Computed values

- Ca7Sb3O2 (I4/mmm, tetragonal), keeping the Ca7Bi3O2 lattice: DFT (PBEsol) electronic density of states near the Fermi level (within about 0.4 eV) 0.415 states/eV per atom, Voigt–Reuss–Hill shear modulus 26.71 GPa, aggregate Young's modulus Y (VRH) 66.46 GPa, elastic constant C11 87.28 GPa, elastic constant C12 32.01 GPa, elastic constant C13 31.21 GPa
- PdZn2 (C2/m): MACE-MPA-0 (machine-learned potential) Voigt–Reuss–Hill shear modulus 35.96 GPa, aggregate Young's modulus Y (VRH) 96.54 GPa, Poisson's ratio (Hill) 0.342, polycrystalline longitudinal sound velocity 4.066 km s⁻¹, transverse acoustic velocity v_T in polycrystalline form 1.991 km s⁻¹, Debye temperature from elastic constants 273.2 K
- Ga4Ca2Na (Immm, orthorhombic), (100) plane strained biaxially by -0.75%: DFT (PBEsol) V/N 22.8 Å^3/atom
- CuAgAl2Te4 (P1), +2% biaxial strain in the (001) plane: SevenNet-0 (machine-learned potential) V/N 30.5 Å^3/atom
- Mo15Ti (Pm-3m, cubic): DFT (PBEsol) (remark: without LO-TO splitting) highest phonon wavenumber at q = 0 (without LO–TO splitting) 294 1/cm
- SnZrHfSe6 (P3m1, trigonal): DFT (PBEsol) V/N 24.3 Å^3/atom
- Al2In2CaSrTe8 (P422, tetragonal): PET-MAD-S 1.6 (machine-learned potential) softest optical mode frequency at q = 0 (negative if unstable) 48.71 1/cm
- CdTi4SiC2 (P-6m2, hexagonal): HISS calculated band gap 0.00 eV
- Cd7HgSeTe7 (Pmm2): r2SCAN meta-GGA ΔE_f -0.53 eV atom⁻¹
- ZrSn2SSe5 (P3m1): GW (G0W0@PBE) calculated smallest direct gap 1.571 eV
- Hf7Pb2O16 (R-3, rhombohedral): HSE06 hybrid DFT calculated smallest direct gap 4.859 eV
- GaPt6Ge (I-42m, tetragonal), (001) plane strained biaxially by +1.6%, remaining dimensions unchanged: r²SCAN+SOC electronic density of states near the Fermi level (within about 0.2 eV) 0.556 states/eV per atom
- Sc4IrCoNi2 (R-3m): MACE-MPA-0 (machine-learned potential) softest optical mode frequency at q = 0 (negative if unstable) 96.37 1/cm
- CH3N3O2Se (P-1, triclinic): rVV10 softest optical mode frequency at q = 0 (negative if unstable) 51.30 1/cm
- BiNS2F6 (Cmmm): HSE06+D3 (remark: doubtful) harmonic mean of the directional hole effective masses 1.495 m₀
- NiCo3AlTa (R3m, rhombohedral): DFT (PBEsol) magnetization M 0.25 μB per atom
- MgCu2SiSSe3 (Cm, monoclinic): PET-OMat-S (machine-learned potential) Voigt–Reuss–Hill shear modulus 25.79 GPa, aggregate Young's modulus Y (VRH) 68.16 GPa, Poisson's ratio (Hill) 0.322, polycrystalline longitudinal sound velocity 4.760 km s⁻¹, transverse acoustic velocity v_T in polycrystalline form 2.441 km s⁻¹, Debye temperature from elastic constants 292.7 K
- Ta2O5 (ditantalum pentoxide) (C2/m, monoclinic), (010) plane strained biaxially by -2.25%: MN15-L electron effective mass m* 0.67 m₀
- CuCo2NbTi (P42/mnm, tetragonal): PET-OMat-S (machine-learned potential) transverse acoustic velocity v_T in polycrystalline form 2.648 km s⁻¹, Debye temperature from elastic constants 369.8 K
- Ag4CuAuNb2Te8 (I-4m2), at 1.5 GPa: revPBE0 calculated smallest direct gap 2.501 eV
- C5OsSe5 (C2/c, monoclinic): HSE06 hybrid DFT calculated smallest direct gap 1.893 eV, harmonic mean of the directional hole effective masses 1.053 m₀
- YLu2Ag3 (P4/mmm): r2SCAN meta-GGA mass density 9.277 g/cc, average nearest-neighbour interatomic distance 3.072 Å, length of lattice vector a 3.580 Å, c-axis length 10.65 Å, average nearest-neighbor distance at the 14-coordinate Ag site 3.297 Å
- Pb2ZnMgP4O16 (C2/m, monoclinic), keeping the MgZnSn2P4O16 lattice: r2SCAN meta-GGA calculated smallest direct gap 1.806 eV
- Sn3MoS5Se3 (Cm, monoclinic): r2SCAN meta-GGA average nearest-neighbor distance at the 6-coordinate Mo site 2.479 Å
- SnAl2MgO6 (P-3m1, trigonal), under 6 GPa: PET-OMat-S+D3(BJ) (machine-learned potential) V/N 10.6 Å^3/atom
- AlCdMg6 (P4/mmm, tetragonal), keeping the Mg6InAl lattice: HSE06 hybrid DFT calculated band gap 0.00 eV
- AgTlSiSe4 (I-4): r2SCAN meta-GGA electron effective mass m* 0.17 m₀
- PtPbO4 (P2/m, monoclinic): SevenNet-l3i5 (machine-learned potential) softest optical mode frequency at q = 0 (negative if unstable) 92.72 1/cm
- CdMnS2 (P-4m2, tetragonal): rMGGAC (remark: not the ground state) highest spin magnetic moment among all atomic sites 4.500 Bohr magnetons
- Co2Y2LaB2P3 (I4/mmm, tetragonal): PBEsol+DMFT largest screened d-shell local moment in the paramagnetic phase 0.314 Bohr magnetons, largest instantaneous d-shell moment m_inst 1.352 Bohr magnetons, quasiparticle mass enhancement 1.482
- MnGa4 (Im-3m): PBEsol+DMFT (remark: not the ground state) largest screened d-shell local moment in the paramagnetic phase 0.684 Bohr magnetons, largest instantaneous d-shell moment m_inst 2.005 Bohr magnetons, quasiparticle mass enhancement 1.723
- CoPtIr2Ge2Si6 (Pm): HSE06 hybrid DFT calculated band gap 0.00 eV